the reaction Al(C2H5)3F* + RuF4* → Al(C2H5)2F* + Ru(C2H5)F4* on Al-terminated RuAl(100) by optB88-vdW//rev-vdW-DF2 (remark: this method puts whole depositions too far uphill) -> Δ_rE for separately adsorbed species -0.10 eV
orthorhombic NiSi in Pnma, sulfur trapped by the nickel vacancy, S coordination: 4 Si + 1 Ni, vacancy E_f included, S ref.: H2S with H2 evolved, Ni ref.: pure element by RPBE on rescaled r2SCAN geometries (remark: not checked against measurements) -> solution energy without ZPE correction 3.68 eV, zero-point-corrected dissolution energy (zero-point term from r²SCAN) 3.60 eV
reaction Zr(OH)⁺(g) → Zr⁺(g) + OH(g) by ωB97M-V//ωB97X-D3(BJ) (remark: not checked against measurements; an atom's spin-orbit lowering may be too small) -> fragmentation energy at 0 K 5.53 eV
α-cristobalite SiO2 cut along the (101) plane and hydroxylated to 4.9 Q³ Si–OH groups per nm², etch step (*O)2SiF2 + H2O(g) + H2O(g) → (*O)SiF2(OH) + *OH + H2O(g) (H2O breaking the Si-O back bond, with a second H2O as the proton's relay; once the site has reacted with 1 HF), simulation box with 1.63 nm² in-plane area by RPBE//r2SCAN+rVV10 (remark: not checked against measurements) -> co-adsorption energy of the two reactant molecules (negative if bound) -0.59 eV, ΔE (separated reactants → separated products) 0.27 eV, energy of reaction for the most favourable site examined, with reactants and products at infinite separation -0.04 eV, reaction energy before product desorption (relative to isolated reactants) 0.01 eV, desorption energy E_des of the volatile product 0.26 eV
Cl-covered Si(001)-2×1, band of the symmetric Si-Cl stretch of Cl bonded to Si (mixed with the motion of the slab's own bonds; Si-Si stretch of Si bonded to three Cl and Si; one mode per cell) at the reacting site after the step SiCl2(g) + Cl* → SiCl3* (at a surface Si atom), 2.4 nm² cell by PBEsol (remark: the product may have lower forms) -> average bond length for the stretching mode 2.042 Å
interstitial C at the interfaces of SiO2 with both polar surfaces of 4H-SiC, 4.5 Å into the amorphous SiO2 from interface 2, the C face, (000-1), of 4H-SiC against SiO2, bonded to 1 O + 1 Si at charge +2, bonded to 1 O + 2 Si at charge -2, Fermi level at the VBM of 4H-SiC, against graphite by r2SCAN (remark: one site in one model; includes a wider rearrangement of the stack; probably a metastable form; not converged with the cell's size; not checked against measurements) -> formation energy, charge state +2 4.69 eV
cubic NiAl in Pm-3m, freestanding (111) thin film (t = 0.41 nm), 5 atomic layers, symmetric Al termination by RPBE on rescaled r2SCAN geometries -> N(E_F) 0.356 states/(eV atom)
bare copper(111), reaction SiMe3(NHSiMe3) → C6H18NSi2* + H* (by C-H scission; SiMe3(NHSiMe3) = hexamethyldisilazane), cell footprint 0.88 nm², gas pressure set to 10 Pa by transition-state theory on r2SCAN+rVV10 (remark: this method missed its lab check on sticking probabilities; assumes that the H is carried off; crowded by its periodic images) -> log10 of the site-normalized net reaction rate in s⁻¹ at 150 °C, with competing channels neglected -4.8, log10 of the site-normalized net reaction rate in s⁻¹ at 250 °C, with competing channels neglected -4.0, log10 of the site-normalized net reaction rate in s⁻¹ at 350 °C, with competing channels neglected -3.5, log10 of the site-normalized net reaction rate in s⁻¹ at 450 °C, with competing channels neglected -3.1
H_i in amorphous InGaZnO4 with a low mass density of 5.53 g/cm³ by HSE06 (relaxed in HSE06) (remark: a learned potential made the glass; not checked against measurements; leaves out levels buried in the valence band; some of its traps are shallow in r2SCAN, and may ionise in a larger cell) -> standard deviation over sites of the filled Kohn-Sham defect level (charge -1, as a hydroxyl beside two trapped electrons) 0.34 eV
wurtzite AlN, Co incorporated on the Al sublattice, q = -1, spin state 2S = 3 by HSE06 -> d_Co–N (3 nearest N) 2.00 Å, Co–N stretching force constant for the 3 nearest N neighbors 6.5 eV/Å², 4th shortest Co–N interatomic distance 2.03 Å, Co–N stretching force constant for the 4th nearest N atom 5.5 eV/Å²
bare tungsten(110), reaction MoOF4 → MoOF3* + F* at a full inhibitor layer of acetylacetone (enol) (bound by Hacac → C5H7O2* + ½ H2; 2.7 per nm²), 1.48 nm² of surface per supercell by r2SCAN+rVV10 (remark: not checked against measurements; other bonds change too) -> transition-state energy relative to the separated reactants -1.49 eV, transition-state destabilization by the inhibitor (positive if raised), inhibited minus uninhibited surface at their respective best sites 2.58 eV, ΔE_r for forming the adsorbed products from the non-interacting reactants -2.54 eV
wurtzite Al0.75Sc0.25N with Gd on 2.08% of the cation sites, stress-free, one quasi-random Al35Sc12GdN48 cell, uniform polarization reversal through the layered hexagonal structure by r2SCAN (remark: the same calculation in r2SCAN+rVV10 missed its lab check; real films switch at far lower fields) -> theoretical intrinsic coercivity from the steepest slope of the polarization-reversal path, forward 19.1 MV/cm, E_c (intrinsic, max. path slope, backward) 18.2 MV/cm
cubic TiN in Fm-3m, Na impurity, chemical-potential range limited by precipitation of the pure elements or by vacancies forming spontaneously, without other compounds as competing phases by RPBE on r2SCAN geometries (remark: not checked against measurements) -> equilibrium interstitial diffusion activation energy Q in the Ti-rich limit, measured from its lowest-energy site 8.36 eV, equilibrium interstitial diffusion activation energy Q in the N-rich limit, measured from its lowest-energy site 10.13 eV
MoOI2 adsorbed on the Si-terminated (10-11) surface of hexagonal MoSi2 by rev-vdW-DF2 (remark: this method missed its lab check) -> E_ads (negative if bound) -4.71 eV, formation energy ΔE_f with respect to solid molybdenum and gaseous HI, H2O and H2 -3.76 eV
a-SiO_x with x = 1.5 (simulation cell: Si44O66), reaction Si-Si + H2O → Si-OH + H-Si of one molecule with one Si-Si bond, at one 2.41 Å bond picked for a low transition state, with the attacked Si bonded to 2 O and 2 Si, and the leaving Si to 4 Si at angles of 97°, 118° and 121° to the bond by PBE0-D3(BJ) on r2SCAN+rVV10 geometries (remark: not checked against measurements; the glass is a bond-switching model) -> relative energy ΔE of the reactant complex (free gas + empty glass = 0) 0.03 eV
Langmuir–Hinshelwood step acac(a) + N2H4(a) → Hacac(a) + NH2NH(a) over Ru(0001), Hacac: acetylacetone (enol), acac: acetylacetonate by optB88-vdW//rev-vdW-DF2 (remark: the same calculation in rev-vdW-DF2 missed its lab check; close to its periodic image, so may depend on the cell's size; a lower minimum lies just before the saddle) -> activation barrier from reactants adsorbed at infinite separation 0.14 eV
(100) 180° domain wall in orthorhombic Pca21 ZrO2, wall preserving the tetragonal pattern and polar-layer alignment, Δa/a = 0% and Δb/b = -3% at right angles to the polar axis by PBEsol (remark: not checked against measurements) -> domain wall energy per unit area 270 mJ/m², domain-wall migration barrier for a one-step shift of the whole wall, with O staying in its cation tetrahedron 78.6 mJ/m², polarization change across the domain wall, O staying in its cation tetrahedron 121.6 μC/cm²
amorphous MoO3 surface bearing 4.1 OH groups per square nanometer, a model of the native oxide on Mo metal, ethanol adsorbed, 1.46 nm² of surface per supercell by transition-state theory on HSE06-D3(BJ)//r2SCAN+rVV10 (remark: not checked against measurements; one patch of a glass that a learned potential made) -> E_a(molecular desorption, 250 °C) in the Arrhenius rate law 0.96 eV, log10 of the rate coefficient for molecular desorption in s⁻¹ at 150 °C 5.6, log10 of the rate coefficient for molecular desorption in s⁻¹ at 250 °C 7.8, log10 of the rate coefficient for molecular desorption in s⁻¹ at 350 °C 9.3, log10 of the rate coefficient for molecular desorption in s⁻¹ at 450 °C 10.4
Pca2₁ ZrO2 with Ga on 6.25% and Nb on 6.25% of the cation sites, unstressed, a single quasi-random Zr28Ga2Nb2O64 supercell, uniform P reversal in which polar and spacer layers trade places by PBEsol (remark: the same calculation in r2SCAN+rVV10 missed its lab check; another path to the same state is lower; real films switch at far lower fields) -> theoretical intrinsic coercivity from the steepest slope of the polarization-reversal path, forward 11.6 MV/cm, E_c (intrinsic, max. path slope, backward) 10.2 MV/cm
monoclinic HfO2, interstitial Li, charge 0, spin 1/2, about C1 symmetry, nucleus: Hf with 7 O at 2.05 to 2.23 Å, 3.3 Å from the atom with the most spin by r2SCAN on HSE06 geometries (remark: this charge is never the stable one) -> integrated spin magnetization in the atom's Voronoi volume 0.034 electrons
Hf–N bond cleavage in Hf(OH)3-NHHf(OH)3 (a cluster model of an oxidized hafnium nitride surface) by HF in aqueous solution, explicit solvation by 3 further H2O, 1 mol dm⁻³ etchant, mechanism in which the metal first coordinates the new ligand by ωB97M-V/SMD//B3LYP-D4 (remark: this method missed its lab check; no saddle was found, so a constrained structure stands in for it; includes the metal's uptake of water; the metal may hold too few waters; forms with a further bridge, which can be much lower, were left out) -> ΔE(TS2, Hf–N cleavage) relative to separated reactants -211.8 kJ/mol
rutile (TiO2), Ti monovacancy, charge 0, spin 1, about C1 symmetry, nucleus: O with 3 Ti at 1.93 to 2.05 Å, 2.65 Å from the atom with the most spin by HSE06 (remark: the state is in doubt) -> l = 1 component of the spin population in the atom's PAW sphere 0.016 electrons
IrSi in Pnma, free-standing 1.11 nm thick (100) film, 12 atomic layers, both faces Si-terminated and cut 1.00 Å above the next Ir layer, 300 K, current along [001] by r2SCAN (remark: not checked against measurements) -> ballistic conductance per unit width for a Fermi level shift of -0.2 eV 6.87 G₀/nm, ballistic conductance per unit width for a Fermi level shift of -0.1 eV 7.08 G₀/nm, ballistic conductance per unit width for a Fermi level shift of +0.1 eV 7.72 G₀/nm, ballistic conductance per unit width for a Fermi level shift of +0.2 eV 8.22 G₀/nm
the gas-phase dissociation LaH(vinyl)2⁺ (rearranged) → La(vinyl)2⁺ + H by ωB97M-V//ωB97X-D3(BJ) (remark: not checked against measurements) -> fragmentation energy at 0 K 2.75 eV